First-principles data

We ran r²SCAN on an In atom (bonded to 4 O and 1 H; to 5 O without the defect; 1.93 Å from the defect) at an O vacancy holding one H (charge +1; as H on metal; the missing O was bonded to 1 In and 2 Zn; nearest metals Zn at 1.9 Å, In at 1.9 Å, Zn at 2.4 Å, In at 3.4 Å and In at 3.5 Å) in amorphous In-Zn oxide (In:Zn = 2:1) (remark: not checked against measurements; a learned potential made the glass; without the cell's charged background, about 0.2 eV higher per unit of positive charge; with the core hole its sign may differ) and found that its initial-state In 1s core-level binding energy shift relative to the In average in the defect-free film is 0.60 eV and its defect-induced initial-state shift in the In 1s binding energy of the same atom is 0.51 eV.
When Si on S's site in Zn4SeS3 (P-43m) (an ordered alloy) is calculated with r2SCAN with HSE06 band edges (remark: such peaks were too low in GaN), the E_em (radiative h⁺ capture, initial charge -1) is 1.31 eV.
When a complex of a Sc-for-Hf substitution and a W-for-Hf substitution in monoclinic hafnium oxide (P21/c) (charge 0, spin 1/2, about C1 symmetry, nucleus: O with 1 W at 2.13 Å and 3 Hf at 2.17 to 2.28 Å, 2.13 Å from the atom with the most spin) is calculated with HSE06, the smallest-magnitude principal value of the ¹⁷O hyperfine tensor is 3.83 MHz, the ¹⁷O HFC principal value A_ii (second largest in magnitude) is 5.53 MHz, the oxygen-17 hyperfine interaction tensor eigenvalue farthest from zero is -10.6 MHz and the core-polarisation term of the isotropic ¹⁷O HFCC is 2.38 MHz.
When a regular Al-O bond near the interface of Al2SiO5 on GaN(0001) (1.1 Å into the amorphous Al2SiO5 from interface 2, the N face, (000-1), of GaN against Al2SiO5, total charge 0, reaction: Al-O + H2 → Al-H + H-O) is calculated with r2SCAN+rVV10 (remark: one path at one site in one model; the bonds that change differ from those named; the products have a lower arrangement; not checked against measurements), the final-state energy, E_FS, with the bare neutral site and H2 in the gas phase as the energy zero is 2.03 eV.
When a surface Ti atom (bonded to 5 O, and to O of the adsorbate; 0.7 Å below the adsorbate-free surface's top heavy atom) beside intact adsorbed acetic acid on clean anatase TiO2(101) (surface coverage 0.86 nm⁻²) is calculated with r2SCAN on r2SCAN+rVV10 geometries, the ground-state q_Bader(Ti) is 2.32 e and the Ti Bader charge (core-hole state, incl. hole charge) is 2.12 e.
When B on Ga's site next to Sc on Ga's site in wurtzite GaN (P63mc) (charge +1, spin 1/2, about Cs symmetry, nucleus: N with 3 Ga at 1.94 to 1.96 Å, with the most spin) is calculated with HSE06, the PAW-sphere p spin population of the atom is 0.530 electrons.
When a Zn atom (bonded to 4 O; 3.77 Å from the defect) at an O vacancy (charge +2; the missing O was bonded to 2 In and 2 Zn; nearest metals In at 2.3 Å, In at 2.6 Å, Zn at 2.7 Å, Zn at 3.0 Å and Zn at 3.1 Å) in amorphous phase of In-Ga-Zn-O with 2:1:3 cation stoichiometry is calculated with LAK on r2SCAN geometries (remark: such values missed their lab check; a learned potential made the glass), the C_Q (e²qQ/h) of ⁶⁷Zn is -15.0 MHz.
We ran rev-vdW-DF2//r2SCAN+rVV10 on the reaction Zr* + F* + CH4(g) → Zr(CH3)* + HF(g) at a top Zr atom (originally bonded to 6 F; already out on the surface, 6.4 Å from its lattice site) on fluorinated monoclinic ZrO2(-111), with 18.0 F per nm² (in a rebuilt form of the surface, 1.33 nm² cell) (remark: not checked against measurements; includes a rearrangement of the surface; the surface has many rebuilt forms, and lower ones may exist; the surface is metastable, as it has a lower form) and found that its ΔE_rxn for the ligand-uptake step is 2.76 eV.
When an interstitial vanadium atom in Ge (germanium) (at the measured lattice, charge +1, spin 2, about Td symmetry, nucleus: Ge with 4 Ge at 2.45 Å, 4.71 Å from the atom with the most spin, mean of 12 alike) is calculated with PBEsol on HSE06 geometries (remark: not a gapped ground state in this method), the site spin magnetisation (Voronoi-cell integration) is 0.004 electrons.
We ran B2GP-PLYP-D3(BJ)//ωB97X-D3(BJ) on the gas-phase dissociation AsCl2(hmds) → AsCl(hmds) + Cl (hmds: bis(trimethylsilyl)amido) (remark: not checked against measurements) and found that its bond strength (BDE, 0 K) is 3.19 eV.
We ran rev-vdW-DF2 on an ordered monolayer of the thiol C10H5F17S (R-SH → RS* + ½ H2, R = 1H,1H,2H,2H-perfluorodecyl) on pristine Rh(111) (grafting density 2.68 molecules/nm², 1 per simulation cell) (remark: this kind of calculation missed its lab check) and found that its SAM thickness (uncoated surface's top atom to molecules' top atom, H atoms excluded) is 11.3 Å.
When the rupture of the Si–N linkage upon H2PO4⁻ attack on Si(NHSiH3)2(NH2)–NHSiH3 (a molecular model of silicon nitride) in aqueous media (3 additional explicit water molecules, 1 M etchant, associative mechanism) is calculated with ωB97M-V/C-PCM//B3LYP-D4 (remark: this method missed its lab check; ωB97M-V's Si-N barriers are far below those from measured etch rates), the activation free energy at 25 °C (largest rise from the reactants or any earlier minimum) is 50.7 kJ/mol and the per-bond log10 TST rate (rate in s⁻¹) for 1 M etchant at T = 25 °C is 3.9.